Calculations on a phosphorus-on-carbon substitution (P<sub>C</sub>) (site 2 of 4) in C7 Nb4 Ta3 [No. 166] (P doping level: 4.76%) with vdW-DF2 yield a density of states within about 0.4 eV of the Fermi energy of 0.358 states/eV per atom.